DFT results

r²SCAN run on ThCr2Si2-type LaCo2Si2 (I4/mmm), neutral Co-on-Si antisite, 25-atom cell finished: mean outward NN displacement Δr around the defect = -0.057 Å, maximum atomic displacement in the host lattice = 0.140 Å
r2SCAN+SOC run on (100) orthorhombic PtRh₂V surface (Ama2), slab thickness = 4.3 Å finished: electronic DOS in a window of about ±0.2 eV centered on the Fermi energy = 1.280 states/eV per atom